Calculated properties

r2SCAN run on Ti2Ni3 (space group Cmcm) finished: formation energy = -0.41 eV per atom